[GGA-PBEsol] Mn2Ag4GaSn (space group R-3m): average DOS within approximately ±0.2 eV of the Fermi level = 0.339 states/eV per atom, spin polarisation of the electronic states near the Fermi level = -17.42 %, largest on-site spin moment = 3.809 μ_B
[LDA] BaAl4 (space group I4/mmm, tetragonal), uniaxially strained by +1.5% along [001]: average DOS within approximately ±0.2 eV of the Fermi level = 0.282 states/eV per atom
[GGA-PBEsol] TaTe2, two-dimensional (2D) nanosheet: average DOS within approximately ±0.2 eV of the Fermi level = 1.020 states/eV per atom, average in-plane Young's modulus of the sheet = 64.02 N/m
[GFN1-xTB (tight binding)] β-tin Si (space group I4_1/amd, tetragonal): average DOS within approximately ±0.2 eV of the Fermi level = 0.535 states/eV per atom, Fermi velocity averaged over the Fermi surface = 7.965 10⁵ m/s, E − E(diamond structure) = 399.4 meV per atom
[PBE+SOC] rhombohedral Sb (space group R-3m, rhombohedral), (0001) plane strained biaxially by +1% (remark: doubtful): average DOS within approximately ±0.2 eV of the Fermi level = 0.084 states/eV per atom
[GGA-PBE] NbZr2O6 (space group Immm, orthorhombic), (001) plane strained biaxially by -1.6%: average DOS within approximately ±0.2 eV of the Fermi level = 0.615 states/eV per atom, E(ε) − E(0) = 6.904 meV per atom, mean in-plane normal stress in the tension-positive convention = -6.413 GPa
[LDA] PtInPb (space group Imma): average DOS within approximately ±0.2 eV of the Fermi level = 0.268 states/eV per atom
[optB86b-vdW] ReNi2Si (space group Fm-3m, cubic): average DOS within approximately ±0.2 eV of the Fermi level = 1.187 states/eV per atom, Fermi velocity averaged over the Fermi surface = 2.476 10⁵ m/s, spin polarisation of the electronic states near the Fermi level = -4.63 %